Simulation summary

H-saturated Si(100)-2×1 (two H per dimer, one on each Si), band of the symmetric C-H stretch of CH2 bonded to C and Si (mixed with the symmetric C-H stretch of CH2 bonded to two C; one mode per cell) at the reacting site after the step Si-H* + Si(nPr)Cl3 → Si-Si(nPr)Cl2* + HCl, cell area 1.2 nm² / rev-vdW-DF2 (remark: the product may have lower forms) / harmonic wavenumber: 2915 1/cm
(101)-oriented alpha-cristobalite SiO2 with 4.9 Q3 Si-OH surface sites per nm², band of the torsion of NH2 bonded to Mo (one mode per cell) at the reacting site after the step O-MoCl4* + NH3 → O-MoCl3(NH2)* + HCl (earlier: MoCl5 binds at O-H and loses Cl as HCl), cell area 1.6 nm² / rev-vdW-DF2 (remark: such values missed their lab check in r2SCAN+rVV10; the product may have lower forms) / harmonic wavenumber: 468 1/cm
β-Si3N4(0001) with 6.0 NH2 and 6.0 NH per nm², gain peak (mostly the symmetric C-H stretch of CH3 bonded to N) in the infrared difference spectrum (after less before, reacting groups only, field normal to the surface, 20 cm-1 line width) of the step N-H* + HfCp(NMe2)3 → N-Hf(C5H5)(NMe2)2* + HNMe2, 1.5 nm² cell / r2SCAN+rVV10 (remark: such values missed their lab check in r2SCAN+rVV10; the product may have lower forms) / harmonic wavenumber: 2924 1/cm